When a selenium-for-oxygen substitution ($\mathrm{Se_{O}}$) in monoclinic ZrO$_{2}$ (P2$_{1}$/c) (charge +2, on the O site with 3 Zr at 2.05 to 2.16 Å, atom: Zr with 6 O at 2.02 to 2.18 Å and 1 Se at 2.96 Å, 2.3 Å from the defect) is calculated with r2SCAN, the ground-state Bader charge of Zr is 2.62 e and the Bader charge difference Δq of Zr (defective minus pristine crystal) is -0.04 e.